Al6WO12 in R-3, No. 148, at 2 GPa
functional: PBEsol
ε_s: 20.3

CsCuClBr in Cmcm, No. 63
functional: r2SCAN+D4
ε_s: 6.2

K3AuSeS in R3c, No. 161
functional: r2SCAN
ε_s: 6.3

CsScS2O8 in P-3m1, No. 164
functional: LDA
ε_s: 7.1